trigonal Se (No. 152), +3% shear, axes [112̄0] and [0001] by mBJ (remark: doubtful: the result may owe much to the strain of another method's geometry) -> computed bandgap 1.71 eV [measured: unstrained Se (hexagonal (grey, metallic), P3121): band gap = 1.79 eV (300 K)]
triclinic Zn₄Cd₆SeSTe₈ (No. 1), +1% equibiaxial strain in (001) by HSE06 -> computed bandgap 1.64 eV